Compound; Symmetry; Case; Method; ΔE relative to the C2/m ordered structure (67% unlike pairs) [meV per atom]
Ag2Bi2CuFr3; C2/m, No. 12; C2/m atomic arrangement with 33% mixed pairs; PET-MAD-S 1.6 (machine-learned potential); 0.670
AgCu2FrS2; C2/m, No. 12; C2/m atomic arrangement with 33% mixed pairs; DFT-r2SCAN; 8.553